Computed values

| Crystal | Symmetry | Method | Result |
|---|---|---|---|
| Sc<sub>4</sub>Ga<sub>2</sub>Al<sub>5</sub> | P2/m | r2SCAN meta-GGA | 3d orbital population per Sc atom (occupied states) 1.9; centre of gravity of the occupied Sc 3d states with respect to the Fermi energy -1.65 eV; 4s orbital population per Ga atom (occupied states) 1.1; centre of gravity of the occupied Ga 4s states with respect to the Fermi energy -6.88 eV; 4p orbital population per Ga atom (occupied states) 2.4; centre of gravity of the occupied Ga 4p states with respect to the Fermi energy -3.13 eV |
| NaAgPbBr<sub>4</sub> | Imma | r2SCAN+rVV10 | 4d orbital population per Ag atom (occupied states) 9.9; silver 4d band centre (filled states only, valence band top at zero) -1.93 eV; 6s orbital population per Pb atom (occupied states) 2.0; lead 6s band centre (filled states only, valence band top at zero) -6.61 eV; 6p orbital population per Pb atom (occupied states) 1.4; 4p orbital population per Br atom (occupied states) 5.5 |
| Cs2CuScCl6 | Fm-3m | r2SCAN+rVV10 | 5p orbital population per Cs atom (occupied states) 6.0; cesium 5p band centre (filled states only, valence band top at zero) -7.90 eV; 3d orbital population per Cu atom (occupied states) 9.9; copper 3d band centre (filled states only, valence band top at zero) -0.46 eV; 3d orbital population per Sc atom (occupied states) 1.5; 3p orbital population per Cl atom (occupied states) 5.6 |
| Mg<sub>3</sub>Au<sub>4</sub>Al<sub>7</sub> | C2/m | r2SCAN meta-GGA | 5d orbital population per Au atom (occupied states) 9.6; centre of gravity of the occupied Au 5d states with respect to the Fermi energy -6.02 eV; 3p orbital population per Al atom (occupied states) 2.5; centre of gravity of the occupied Al 3p states with respect to the Fermi energy -4.00 eV |
| Zr6IrGa2 | P-62m | r2SCAN meta-GGA | 4d orbital population per Zr atom (occupied states) 3.0; centre of gravity of the occupied Zr 4d states with respect to the Fermi energy -1.58 eV; 5d orbital population per Ir atom (occupied states) 7.9; centre of gravity of the occupied Ir 5d states with respect to the Fermi energy -3.48 eV; 4s orbital population per Ga atom (occupied states) 1.2; centre of gravity of the occupied Ga 4s states with respect to the Fermi energy -6.32 eV |
| Hf3Ti | Pmm2 | r2SCAN meta-GGA | 5d orbital population per Hf atom (occupied states) 3.1; centre of gravity of the occupied Hf 5d states with respect to the Fermi energy -1.79 eV; 3d orbital population per Ti atom (occupied states) 2.8; centre of gravity of the occupied Ti 3d states with respect to the Fermi energy -1.34 eV |
| NaTcCl<sub>4</sub> | P-1 | r2SCAN+rVV10 | 4d orbital population per Tc atom (occupied states) 5.4; technetium 4d band centre (filled states only, valence band top at zero) -2.96 eV; 3p orbital population per Cl atom (occupied states) 5.4; chlorine 3p band centre (filled states only, valence band top at zero) -2.25 eV |
| BaIn2 | Imma | r2SCAN meta-GGA | 5p orbital population per Ba atom (occupied states) 5.9; centre of gravity of the occupied Ba 5p states with respect to the Fermi energy -14.33 eV; 5s orbital population per In atom (occupied states) 1.2; centre of gravity of the occupied In 5s states with respect to the Fermi energy -5.73 eV; 5p orbital population per In atom (occupied states) 2.5; centre of gravity of the occupied In 5p states with respect to the Fermi energy -2.37 eV |
| K2PbCl4F2 | C2/m | r2SCAN+rVV10 | 3p orbital population per Cl atom (occupied states) 5.5; chlorine 3p band centre (filled states only, valence band top at zero) -1.17 eV; 2p orbital population per F atom (occupied states) 5.6; fluorine 2p band centre (filled states only, valence band top at zero) -2.17 eV |
| Ba<sub>5</sub>Au<sub>4</sub>In | P4/mmm | r2SCAN meta-GGA | 5p orbital population per Ba atom (occupied states) 6.0; centre of gravity of the occupied Ba 5p states with respect to the Fermi energy -14.27 eV; 5d orbital population per Au atom (occupied states) 9.9; centre of gravity of the occupied Au 5d states with respect to the Fermi energy -4.53 eV; 5s orbital population per In atom (occupied states) 1.7; centre of gravity of the occupied In 5s states with respect to the Fermi energy -4.94 eV |
| NaTl<sub>3</sub>Ce<sub>2</sub>S<sub>6</sub> | C2/m | r2SCAN+rVV10 | 3p orbital population per S atom (occupied states) 4.6; sulfur 3p band centre (filled states only, valence band top at zero) -1.79 eV |
| HfMn4Ni15 | P4/mmm | r2SCAN meta-GGA | 5d orbital population per Hf atom (occupied states) 3.3; centre of gravity of the occupied Hf 5d states with respect to the Fermi energy -3.31 eV; 3d orbital population per Mn atom (occupied states) 5.7; centre of gravity of the occupied Mn 3d states with respect to the Fermi energy -2.55 eV; 3d orbital population per Ni atom (occupied states) 8.8; centre of gravity of the occupied Ni 3d states with respect to the Fermi energy -2.10 eV |
| CaMg(TeO<sub>3</sub>)<sub>2</sub> | C2/c | r2SCAN meta-GGA | 5s orbital population per Te atom (occupied states) 1.3; tellurium 5s band centre (filled states only, valence band top at zero) -7.86 eV; 5p orbital population per Te atom (occupied states) 1.9; tellurium 5p band centre (filled states only, valence band top at zero) -4.06 eV; 2p orbital population per O atom (occupied states) 5.1; oxygen 2p band centre (filled states only, valence band top at zero) -2.43 eV |
| PtAg<sub>3</sub> | C2/m | r2SCAN meta-GGA | 5d orbital population per Pt atom (occupied states) 9.3; centre of gravity of the occupied Pt 5d states with respect to the Fermi energy -2.38 eV; 4d orbital population per Ag atom (occupied states) 9.9; centre of gravity of the occupied Ag 4d states with respect to the Fermi energy -4.66 eV |
| FeZrBr<sub>7</sub> | Pc | r2SCAN+U+rVV10 | 3d orbital population per Fe atom (occupied states) 5.9; iron 3d band centre (filled states only, valence band top at zero) -5.53 eV; 4d orbital population per Zr atom (occupied states) 2.6; 4p orbital population per Br atom (occupied states) 5.3; bromine 4p band centre (filled states only, valence band top at zero) -1.47 eV |
| Ba<sub>7</sub>AgBi<sub>2</sub>O<sub>2</sub> | I4/mmm | r2SCAN+rVV10 | 6p orbital population per Bi atom (occupied states) 4.8; centre of gravity of the occupied Bi 6p states with respect to the Fermi energy -2.12 eV; 2p orbital population per O atom (occupied states) 5.3; centre of gravity of the occupied O 2p states with respect to the Fermi energy -4.08 eV |
| La<sub>3</sub>Zn<sub>2</sub>In | Cmmm | r2SCAN meta-GGA | 5d orbital population per La atom (occupied states) 2.5; centre of gravity of the occupied La 5d states with respect to the Fermi energy -1.56 eV; 4f orbital population per La atom (occupied states) 0.1; centre of gravity of the occupied La 4f states with respect to the Fermi energy -0.90 eV; 3d orbital population per Zn atom (occupied states) 9.9; centre of gravity of the occupied Zn 3d states with respect to the Fermi energy -7.13 eV |
| Mn(CO<sub>3</sub>)(SO<sub>4</sub>) | P2<sub>1</sub>/m | r2SCAN+U+rVV10 | 2p orbital population per O atom (occupied states) 4.7; oxygen 2p band centre (filled states only, valence band top at zero) -3.61 eV |
| LaMg₂MnH₈ | P-3m1 | r2SCAN meta-GGA | 5d orbital population per La atom (occupied states) 1.9; lanthanum 5d band centre (filled states only, valence band top at zero) -3.87 eV; 4f orbital population per La atom (occupied states) 0.2; lanthanum 4f band centre (filled states only, valence band top at zero) -2.29 eV; 3d orbital population per Mn atom (occupied states) 6.4; manganese 3d band centre (filled states only, valence band top at zero) -1.04 eV |
| TiPtGa2 | Cmcm | r2SCAN meta-GGA | 4p orbital population per Ga atom (occupied states) 2.4; centre of gravity of the occupied Ga 4p states with respect to the Fermi energy -3.98 eV |
| Ni₅ZnB₂ | Immm | r2SCAN meta-GGA | 3d orbital population per Ni atom (occupied states) 8.8; centre of gravity of the occupied Ni 3d states with respect to the Fermi energy -2.35 eV; 3d orbital population per Zn atom (occupied states) 10; centre of gravity of the occupied Zn 3d states with respect to the Fermi energy -7.38 eV; 2p orbital population per B atom (occupied states) 2.7; centre of gravity of the occupied B 2p states with respect to the Fermi energy -4.73 eV |
| MgZn2S3 | Imm2 | r2SCAN meta-GGA | 3d orbital population per Zn atom (occupied states) 10; zinc 3d band centre (filled states only, valence band top at zero) -5.81 eV; 3p orbital population per S atom (occupied states) 5.3; sulfur 3p band centre (filled states only, valence band top at zero) -2.12 eV |
| La4ScMg3 | P4/mmm | r2SCAN meta-GGA | 5d orbital population per La atom (occupied states) 2.7; centre of gravity of the occupied La 5d states with respect to the Fermi energy -1.10 eV; 4f orbital population per La atom (occupied states) 0.1; centre of gravity of the occupied La 4f states with respect to the Fermi energy -0.62 eV; 3d orbital population per Sc atom (occupied states) 1.5; centre of gravity of the occupied Sc 3d states with respect to the Fermi energy -0.85 eV |
| La<sub>6</sub>Ag<sub>3</sub>N | P2<sub>1</sub>/c | r2SCAN meta-GGA | 2p orbital population per N atom (occupied states) 3.9; centre of gravity of the occupied N 2p states with respect to the Fermi energy -3.33 eV |
| Ag3(PO4)2 | P-1 | r2SCAN meta-GGA | 4d orbital population per Ag atom (occupied states) 9.4; centre of gravity of the occupied Ag 4d states with respect to the Fermi energy -3.08 eV; 3p orbital population per P atom (occupied states) 1.0; centre of gravity of the occupied P 3p states with respect to the Fermi energy -5.94 eV; 2p orbital population per O atom (occupied states) 5.0; centre of gravity of the occupied O 2p states with respect to the Fermi energy -3.96 eV |
| Ni<sub>3</sub>RhAl<sub>4</sub> | P4/mmm | r2SCAN meta-GGA | 3d orbital population per Ni atom (occupied states) 9.0; centre of gravity of the occupied Ni 3d states with respect to the Fermi energy -2.39 eV; 4d orbital population per Rh atom (occupied states) 8.5; centre of gravity of the occupied Rh 4d states with respect to the Fermi energy -3.47 eV; 3p orbital population per Al atom (occupied states) 2.3; centre of gravity of the occupied Al 3p states with respect to the Fermi energy -4.60 eV |
| CsYbTe4 | P4/nbm | r2SCAN+rVV10 | 5p orbital population per Cs atom (occupied states) 6.0; centre of gravity of the occupied Cs 5p states with respect to the Fermi energy -8.78 eV; 5d orbital population per Yb atom (occupied states) 1.9; 4f orbital population per Yb atom (occupied states) 13.6; centre of gravity of the occupied Yb 4f states with respect to the Fermi energy -0.94 eV; 5s orbital population per Te atom (occupied states) 1.8 |
| K<sub>5</sub>AgO<sub>2</sub>S | P4/mmm | r2SCAN+rVV10 | 3p orbital population per S atom (occupied states) 5.4; sulfur 3p band centre (filled states only, valence band top at zero) -0.94 eV |
| SrZnSi<sub>2</sub> | Pnma | r2SCAN meta-GGA | 3d orbital population per Zn atom (occupied states) 10; centre of gravity of the occupied Zn 3d states with respect to the Fermi energy -8.07 eV; 3p orbital population per Si atom (occupied states) 3.5; centre of gravity of the occupied Si 3p states with respect to the Fermi energy -3.55 eV |
| BiCrUO₆ | P-31c | r2SCAN+U | 6s orbital population per Bi atom (occupied states) 1.9; bismuth 6s band centre (filled states only, valence band top at zero) -8.36 eV; 6p orbital population per Bi atom (occupied states) 1.2; bismuth 6p band centre (filled states only, valence band top at zero) -4.27 eV; 3d orbital population per Cr atom (occupied states) 4.1; chromium 3d band centre (filled states only, valence band top at zero) -2.04 eV |
| cubic BaSnO<sub>3</sub> | - | r2SCAN meta-GGA | 2p orbital population per O atom (occupied states) 5.2; oxygen 2p band centre (filled states only, valence band top at zero) -1.69 eV |
| KAsP2S6 | P21 | r2SCAN+rVV10 | 3p orbital population per S atom (occupied states) 4.5; sulfur 3p band centre (filled states only, valence band top at zero) -2.15 eV |